| Compound | Space group | Case | Functional | Remark | Result |
|---|---|---|---|---|---|
| KRb5Ag2Br4 | C2/m | -1.5% uniaxial strain along [100] | MACE-MPA-0 (machine-learned potential) | - | energy relative to the unstrained cell 0.305 meV/atom; uniaxial stress, positive in tension -0.146 GPa |
| SrTa2Nb2O11 | Cm, no. 8 | - | DFT (r2SCAN) | - | volume 15.6 Å³/atom |
| Au6ZnGa | P-6m2 | - | RPA@r²SCAN | - | formation energy -0.09 eV/atom |
| Sc2SeO5 | Aem2 | - | r²SCAN+rVV10 | doubtful | hole mass (harmonic mean over directions) 2.457 m_e |
| HfPdCuIn | F-43m, no. 216 | - | DFT (r2SCAN) | - | density 11.45 g/cm³; mean distance to the nearest neighbour 2.795 Å; lattice constant a 6.454 Å; mean distance from the Hf site to its 8 nearest neighbours 2.795 Å |
| UPtSb | P6_3/mmc, no. 194 | - | MACE-MPA-0 (machine-learned potential) | - | volume 20.9 Å³/atom |
| UGeO4 | I4_1/amd, no. 141 | - | PBEsol+U | - | computed band gap 2.41 eV |
| krypton | P6_3/mmc, no. 194 | - | HSE06+D3 | - | volume 55.6 Å³/atom |
| C2Si3 | Imma | at 3 GPa | AM05 | - | density of states within about 0.2 eV of the Fermi level 0.172 states/eV per atom |
| MnPd | P4/mmm, no. 123 | +0.75% axial strain in the [001] direction | optB86b-vdW | - | net magnetic moment 0.00 μB/atom |
| TiVO4 | Pmc21 | - | MS2 | doubtful: it includes the strain energy of another functional's geometry | formation energy -2.80 eV/atom |
| ordered Sr0.5Ca0.5Te2 | P4/nbm, no. 125 | - | DFT-PBEsol | - | volume 31.7 Å³/atom |
| B2 TiCo | Pm-3m, no. 221 | - | EV93 | - | density of states within about 0.2 eV of the Fermi level 0.747 states/eV per atom; mean Fermi velocity 3.795 10⁵ m/s; spin polarisation near the Fermi level 65.42 %; largest spin moment on one atom 1.112 μB |
| ordered In0.75Al0.25P0.5Sb0.5 | P3m1, no. 156 | constrained to the In3AlAs2Sb2 lattice | r²SCAN0 | - | computed band gap 0.70 eV |
| Ta6VCrMn8 | I4/mmm, no. 139 | - | PET-OMat-S (machine-learned potential) | without LO-TO splitting | highest zone-center phonon frequency 316 cm-1 |
| V4AgAuS8 | Cm, no. 8 | at a pressure of 4.5 GPa | DFT-PBEsol | - | density of states within about 0.4 eV of the Fermi level 0.557 states/eV per atom |